Simulation summary

TaP₂ (tantalum diphosphide) [Immm] was studied in vdW-DF, where its theoretical band gap equals 0.00 eV.
Li2GeMoN4 [I-4] (-1% biaxial strain in the (001) plane) was studied in DD-RSH-CAM, where its theoretical band gap equals 3.44 eV.